When CrB-type NbB (Cmcm) (-1% uniaxial strain along [010]) is calculated with DFT-PBEsol, the D(E) averaged from about 0.2 eV below to about 0.2 eV above E_F is 0.229 states/eV per atom, the average band velocity magnitude at E_F is 5.925 10⁵ m/s, the unscreened plasma energy averaged over polarisation directions is 4.894 eV, the orientationally averaged ρλ figure of merit is 13.95 10⁻¹⁶ Ω m², the E(ε) − E(0) is 1.820 meV atom⁻¹ and the uniaxial stress σ (positive in tension) is -5.296 GPa. We ran DFT-PBEsol on niobium metal (Nb) and found that its electron mean free path at room temperature is 2.736 nm.